DFT results

According to r2SCAN, Ba2SrCu3As3 (space group R32) (R32 order with 42% unlike pairs) has a density of 5.936 g/cm³, a mean distance to the nearest neighbour of 2.746 Å, a lattice constant a of 7.412 Å and a lattice constant c of 27.43 Å.
At the PBEsol level, tetragonal RuO2 (ruthenium dioxide) (space group P42/mnm, no. 136) ((001) in-plane biaxial strain of -1%) shows a density of states within about 0.2 eV of the Fermi level of 0.568 states/eV per atom, an energy relative to the unstrained cell of 3.074 meV/atom and a mean in-plane stress, positive in tension of -4.453 GPa.